DFT results

Q: What does DFT (PBEsol) give for ordered Si0.5Ge0.5 (P-6m2) (+1% biaxial strain in the (0001) plane)?
A: The total energy per atom referenced to zero strain is 2.608 meV atom⁻¹ and the mean in-plane stress σ∥ (positive = tensile) is 1.949 GPa.

Q: What does GFN1-xTB (tight binding) give for YGa3N4 (Pmm2)?
A: The lowest optical-branch frequency at the BZ center (negative for an imaginary mode) is 47.77 cm⁻¹.

Task: estimate the DFT (PBEsol) result for chalcopyrite magnesium germanium phosphide (+1.6% uniaxial strain along [001]).
Answer: static k value 12.1

Q: What does EV93 give for CsAlSe2 (Ama2)?
A: The calculated minimum direct energy gap is 3.252 eV.